Computed values

crystal	space group	system	method	binding energy (BE) of one additional O atom [eV]	relaxation volume Ω_rel of an interstitial oxygen atom [Å3]	Δμ_tot of the cell upon incorporation of a single O atom [Bohr magnetons]
Eu2O2I	I4/mmm	interstitial O	r2SCAN	0.13	-15.1	0.00
Hf8Ni9Sn8	P-4m2	interstitial O	r2SCAN	2.29	9.3	0.00
TiNiGe	Pnma	interstitial O	r2SCAN	1.62	9.0	0.00
K2YNpO6	Fm-3m	interstitial O	r2SCAN	-0.69	6.1	0.00